Computed values

[PBEsol+D3(BJ)] CuAgTlAlS4 (space group I-4) (remark: doubtful: it includes the strain energy of another functional's geometry): excess enthalpy over a mechanical mixture of I-4 Ag2TlAlS4 and I-4 Cu2TlAlS4 = -4.098 meV/atom